First-principles data

Sn₄SiGe₅ (R3m, No. 160) by PBEsol+SOC (remark: doubtful: it includes the strain energy of another functional's geometry) → formation enthalpy 0.1 eV atom⁻¹
ScHfTi₂N₄ (P2/m, No. 10) by DFT-LDA (remark: doubtful: it includes the strain energy of another functional's geometry) → formation enthalpy -2.2 eV atom⁻¹
Pb₂CuO₄ (I4/mmm, No. 139) by HSE → formation enthalpy -0.5 eV atom⁻¹
MgSnF₆ (Fm3̄m, No. 225) by MS1 → formation enthalpy -2.9 eV atom⁻¹
TiTaCN (P31m) by GGA-PBEsol → formation enthalpy -0.8 eV atom⁻¹
LaRh₂Zn₂B (P4/mmm, No. 123) by LAK → formation enthalpy -0.6 eV atom⁻¹
Hg₂Cd₃S₅ (R3m, No. 160) by HSE → formation enthalpy -0.6 eV atom⁻¹
Al₄BP₅ (R3m, No. 160) by r2SCAN+D3(BJ)-ATM → formation enthalpy -0.5 eV atom⁻¹
Ag₂CdSnSeS₃ (Pm, No. 6) by PET-OMAD-S (machine-learned potential) → formation enthalpy -0.3 eV atom⁻¹
BaSrCa2Zn (P4/mmm) by r2SCAN+SOC → formation enthalpy 0.0 eV atom⁻¹
Cd₂Ge₂AsP₂Sb (C2, No. 5) by PET-OMat-S (machine-learned potential) → formation enthalpy 0.0 eV atom⁻¹
MgRu₂B₂ (P4/mbm, No. 127) by r²SCAN → formation enthalpy -0.3 eV atom⁻¹